Computed values

B20 CrSi, neutral H interstitial, 32 atoms per supercell; LDA; mean density of states in a window of roughly ±0.4 eV centred on E<sub>F</sub>: 0.957 states/eV per atom; net spin magnetisation per cell: 0.034 μB; largest atomic spin magnetic moment: 0.007 μB
MoZn<sub>7</sub> (Fm-3m), neutral Mo vacancy defect, 32 atoms per supercell; PBEsol; mean density of states in a window of roughly ±0.4 eV centred on E<sub>F</sub>: 0.415 states/eV per atom
B<sub>6</sub>Y (Pm-3m), Hf on the Y site, site fraction 1/8; optB88-vdW; mean density of states in a window of roughly ±0.4 eV centred on E<sub>F</sub>: 0.124 states/eV per atom
HfN<sub>3</sub>TiZr (Imm2), neutral Ti-on-Zr antisite, 30 atoms per supercell; SCAN; mean density of states in a window of roughly ±0.4 eV centred on E<sub>F</sub>: 0.386 states/eV per atom
TiP-type AsZr (P6<sub>3</sub>/mmc), neutral As vacancy defect (site 1 of 2), 32 atoms per supercell; PBE; mean density of states in a window of roughly ±0.4 eV centred on E<sub>F</sub>: 0.480 states/eV per atom
NbS<sub>6</sub>W<sub>2</sub>, freestanding sheet; GFN1-xTB (tight binding); mean density of states in a window of roughly ±0.4 eV centred on E<sub>F</sub>: 0.488 states/eV per atom
ordered Sn<sub>0.5</sub>Si<sub>0.5</sub> (I-4m2); PBEsol; mean density of states in a window of roughly ±0.4 eV centred on E<sub>F</sub>: 0.384 states/eV per atom; polarization-averaged intraband plasma energy: 9.384 eV; ab-plane unscreened plasma frequency: 9.493 eV; intraband plasma energy for polarisation parallel to the c axis: 9.162 eV; direction-averaged ρλ: 7.701 10⁻¹⁶ Ω m²; ρλ perpendicular to the c-axis: 7.590 10⁻¹⁶ Ω m²
CaSb<sub>2</sub>Zn<sub>2</sub> (P-3m1); r2SCAN; mean density of states in a window of roughly ±0.4 eV centred on E<sub>F</sub>: 0.030 states/eV per atom
ordered VSSe<sub>0.5</sub>Te<sub>0.5</sub> (P3m1), Sc on the vanadium site (next to 3 Se and 3 Te), 25% Sc-doped; LDA; mean density of states in a window of roughly ±0.4 eV centred on E<sub>F</sub>: 0.627 states/eV per atom; electron spin polarization in an energy window around E<sub>F</sub>: -15.59 %; net spin magnetisation per cell: 1.862 μB; largest atomic spin magnetic moment: 0.814 μB
SrPtSb (P-6m2), under +0.75% of biaxial strain in the (0001) plane (on the ordered crystal's own axes); PBEsol; mean density of states in a window of roughly ±0.4 eV centred on E<sub>F</sub>: 0.482 states/eV per atom
Th2SiGe (Pmc21), neutral Ge interstitial, 32-atom cell; r2SCAN; mean density of states in a window of roughly ±0.4 eV centred on E<sub>F</sub>: 0.594 states/eV per atom
pyrite-type AuSb<sub>2</sub>; r2SCAN; mean density of states in a window of roughly ±0.4 eV centred on E<sub>F</sub>: 0.382 states/eV per atom
Si<sub>2</sub>Sn (P3m1), neutral Sn vacancy defect (site 2 of 4), 36 atoms per supercell; r2SCAN; mean density of states in a window of roughly ±0.4 eV centred on E<sub>F</sub>: 0.205 states/eV per atom
Al<sub>4</sub>Sr (I4/mmm); TPSS; mean density of states in a window of roughly ±0.4 eV centred on E<sub>F</sub>: 0.292 states/eV per atom
CNNbTa (P6<sub>3</sub>mc), biaxially strained by -0.8% in the (0001) plane; PBEsol (remark: doubtful: the average over energy may be far from the value at the Fermi level itself, and can even change the other way); mean density of states in a window of roughly ±0.4 eV centred on E<sub>F</sub>: 0.299 states/eV per atom
ordered HgGaSe<sub>1.5</sub>Te<sub>0.5</sub> (P3m1), Cd on the Hg site (1-fold site), 25% Cd-doped; revPBE+D3(BJ); mean density of states in a window of roughly ±0.4 eV centred on E<sub>F</sub>: 0.438 states/eV per atom
PtSeTe (P3m1), neutral Se vacancy defect, 27 atoms per supercell; rev-vdW-DF2; mean density of states in a window of roughly ±0.4 eV centred on E<sub>F</sub>: 0.375 states/eV per atom
HfTaNbC3 (P3m1), neutral Nb vacancy, 24-atom cell; LDA; mean density of states in a window of roughly ±0.4 eV centred on E<sub>F</sub>: 0.267 states/eV per atom
AlCuTe<sub>2</sub> (R-3m), neutral H interstitial, 28 atoms per supercell; PBE+D3; mean density of states in a window of roughly ±0.4 eV centred on E<sub>F</sub>: 0.365 states/eV per atom
FeNi<sub>6</sub>Sb (P4/mmm); PBEsol; mean density of states in a window of roughly ±0.4 eV centred on E<sub>F</sub>: 0.832 states/eV per atom; electron spin polarization in an energy window around E<sub>F</sub>: -39.21 %; largest atomic spin magnetic moment: 2.921 μB
Hf<sub>2</sub>YZr (Pmm2), neutral Hf-on-Zr antisite, 32 atoms per supercell; PBEsol; mean density of states in a window of roughly ±0.4 eV centred on E<sub>F</sub>: 0.962 states/eV per atom
ordered ZrTa<sub>0.5</sub>Nb<sub>0.5</sub>N<sub>2</sub> (Pmm2), Pb on the Nb site, site fraction 1/4; PBEsol; mean density of states in a window of roughly ±0.4 eV centred on E<sub>F</sub>: 0.341 states/eV per atom
HfSeTe, freestanding sheet; RPBE; mean density of states in a window of roughly ±0.4 eV centred on E<sub>F</sub>: 0.154 states/eV per atom
ordered Hf<sub>0.5</sub>Zr<sub>0.5</sub>TaSi<sub>2</sub> (Pmm2), biaxially strained by +2% in the (001) plane ({10-10} in parent hexagonal indices); PBEsol; mean density of states in a window of roughly ±0.4 eV centred on E<sub>F</sub>: 0.464 states/eV per atom